formula; symmetry; method; result
TlBiSnTe3; P21/m; r2SCAN+rVV10; "distance to the convex hull 43 meV/atom; crystal binding energy relative to isolated atoms 2.93 eV/atom; density 7.30 g/cc; SOC-corrected formation energy -0.221 eV/atom"
tetragonal pentamolybdenum trisilicide; -; r2SCAN; g(EF) 0.50 per eV per atom
CsRb3Hg2Pb2; Pm; r2SCAN; energy spacing of the two uppermost valence bands 0.33 eV
Ca2Cu2ThS5; C2/m; r2SCAN; "Vzz(Ca) 2.97 ×10²¹ V/m²; ηQ(Ca) 0.42; magnitude of the Ca quadrupole coupling constant 2.93 MHz; highest ν_NQR(Ca) 0.616 MHz; Vzz(Cu) 1.10 ×10²¹ V/m²; ηQ(Cu) 0.00"